Simulation summary

Crystal & Symmetry & Method & Electron effective mass in the ab plane [mₑ] & Electron m* (∥ c) [mₑ] \\
\hline
Ca4ZnCoSi4O14 & P-4 & r²SCAN+U & 0.47 & 0.55 \\